Calculated properties

* ordered Ge0.75Si0.25 in P3m1, no. 156, +1.2% [11-20] uniaxial strain: GFN1-xTB (tight binding) average volume per atom 23.8 A^3/atom